Simulation summary

GeTe, ultrathin sheet by r2SCAN+D3(BJ)-ATM -> calculated maximum gap around the Fermi energy 2.089 eV, calculated E_gap (HOMO-LUMO) 2.089 eV
rhombohedral Mg4ZrNb3N8 (space group #166), lead incorporated on the niobium sublattice (Pb(Nb)), 1 out of 6 by r²SCAN -> substitutional energy 6.44 eV
CaS2O6 (space group R3), sheet, 1 layer by rVV10 -> formation energy -1.76 eV per atom
Pb4SnSSe4 (space group R3m), (11-20) surface, 8.5 Å film by GGA-PBEsol -> electron affinity 3.65 eV
Mg3ZnO4 (space group C2/m), Al substituting for Mg (site 3 of 3), 1 in 12 by WC -> calculated maximum gap around the Fermi energy 2.329 eV, calculated E_gap (HOMO-LUMO) 0.000 eV
tetragonal Ba4Zr3O10 (space group #139), bromine incorporated on the oxygen sublattice (Br(O)) (site 3 of 4), 1 out of 20 by MS0 -> calculated maximum gap around the Fermi energy 3.619 eV, calculated E_gap (HOMO-LUMO) 0.000 eV
hexagonal Ag2PdSn (space group #187) by HSE -> calculated VBM–CBM gap 0.00 eV
monoclinic Au2Ag3In2(001) surface (space group #12), thickness t = 13.1 Å by OFR2 -> calculated VBM–CBM gap 0.00 eV
OsTlOCl4 (space group C2/m) by r²SCAN (remark: doubtful: it includes the strain energy of another functional's geometry) -> formation energy -0.93 eV per atom
tetragonal MgPd14Sb (space group #123), cadmium incorporated on the palladium sublattice (Cd(Pd)) (site 1 of 5), 1 out of 28 by r²SCAN -> DOS near EF (about ±0.4 eV) 0.994 states/eV per atom
tetragonal LaPdIn4Ga2 (space group #123), neutral oxygen interstitial (O(i)), periodic cell with 32 atoms by HSE -> DOS near EF (about ±0.4 eV) 0.243 states/eV per atom
rhombohedral Ga2Al3BN6 (space group #146), neutral aluminum vacancy (V(Al)), 48-atom simulation cell, with respect to the elemental phases by MACE-MPA-0+D3(BJ) (machine-learned potential) -> defect formation energy 7.01 eV
FePt3 (space group P4/mmm), Pd substituting for Pt (site 1 of 2), 1 in 24 by r²SCAN -> unit cell dimension a 3.900 angstrom, cell parameter along the c axis 3.849 angstrom, ⟨dNN⟩ (dopant site, 12-fold coordination) 2.745 angstrom, relative variation of the volume per atom -0.087 %
orthorhombic MgCu2O4 (space group #74) by HISS -> maximum spin magnetic moment on a single atom 0.811 μ_B
trigonal SrCaAu2Sn2 (space group #164) by HSE (remark: doubtful) -> DOS near EF (about ±0.4 eV) 0.293 states/eV per atom
tetragonal SmCoSb2 (space group #129) by PBEsol+U -> magnetic moment 1.65 Bohr magnetons per atom
Ti5B6 (space group Cmmm), Nb substituting for Ti (site 3 of 3), 1 in 20 by r2SCAN+SOC (remark: doubtful: the average over energy may be far from the value at the Fermi level itself, and can even change the other way) -> DOS near EF (about ±0.4 eV) 0.411 states/eV per atom
orthorhombic Hf4GaAlN2 (space group #38) by GGA-PBEsol -> DOS near EF (about ±0.4 eV) 0.315 states/eV per atom
tetragonal Cr3Si4 (space group #139) by PET-OMat-S (machine-learned potential) -> formation energy -0.32 eV per atom
hexagonal TiCu3Al2 (space group #194) by r²SCAN -> DOS near EF (about ±0.4 eV) 0.439 states/eV per atom
monoclinic Ta10W(001) surface (space group #12), thickness t = 18.5 Å by GGA-PBEsol -> surface formation energy 3.02 J/m²
orthorhombic CsRbPb2Bi2(010) surface (space group #44), thickness t = 14.0 Å by HSE -> calculated lowest direct bandgap 0.977 eV
monoclinic AlNbO4 (space group C2/m), Ga substituting for Al, 25% Ga by HISS -> calculated maximum gap around the Fermi energy 6.043 eV, calculated E_gap (HOMO-LUMO) 6.043 eV
tetragonal La2AgCu(110) surface (space group #123), thickness t = 5.2 Å by HSE -> DOS near EF (about ±0.2 eV) 1.058 states/eV per atom
tetragonal SrCa5Zn4(110) surface (space group #123), thickness t = 10.4 Å by GGA-PBEsol -> vacuum work function 2.96 eV
rhombohedral CdAl2SnO6 (space group #146), neutral cadmium-on-aluminum antisite (Cd(Al)) (site 1 of 2), periodic cell with 40 atoms by DD-r2SCANH -> calculated maximum gap around the Fermi energy 3.637 eV, calculated E_gap (HOMO-LUMO) 0.000 eV, total spin moment ms of the cell 1 μ_B, maximum spin magnetic moment on a single atom 0.142 μ_B
hexagonal Pd6Ge2S(10-10) surface (space group #189), thickness t = 12.0 Å by r²SCAN -> average distance from each atom to its closest neighbor 2.471 angstrom, separation of the film's two opposite outermost atomic planes 10.11 angstrom, closest atom–atom distance 2.404 angstrom
CuGe2P3 (space group Imm2), (100) surface, 7.6 Å film by rev-vdW-DF2 -> DOS near EF (about ±0.2 eV) 0.194 states/eV per atom
KScSe2, thin (11-20)-oriented layer, slab thickness of about 14 Å, surface indexed in the ordered cell by HSE12 -> calculated VBM–CBM gap 2.73 eV
NaSmTe2 (space group R-3m), (11-20) surface, 4.5 Å film by HSE -> ionization potential (IP) 5.50 eV
ZrPdAs (space group P31m), neutral As interstitial, 27-atom cell by vdW-DF3-opt2 -> DOS near EF (about ±0.4 eV) 0.485 states/eV per atom
YMn2B2 (space group I4/mmm), (100) surface, 6.9 Å film by rVV10 -> DOS near EF (about ±0.2 eV) 0.895 states/eV per atom, spin polarisation near the Fermi level -7.54 %, maximum spin magnetic moment on a single atom 2.676 μ_B